sodium orthothioborate (C2/c), P replacing S (P_S) (site 2 of 2), 1 in 12; DD-r²SCANH; calculated largest energy gap near the Fermi level: 3.179 eV; calculated electronic gap between occupied and empty levels: 3.179 eV; total spin moment per cell: 1 Bohr magnetons; largest local magnetic moment (spin contribution): 0.278 Bohr magnetons